a-In–Ga–Zn–O with cation ratio In:Ga:Zn = 2:1:2, Ga atom (bonded to 5 O at 1.84 to 2.12 Å), defect-free, melt-quenched sample 1 by HSE06 on r²SCAN geometries (remark: such values missed their lab check; a learned potential made the glass) => quadrupole coupling C_Q of ⁷¹Ga 18.9 MHz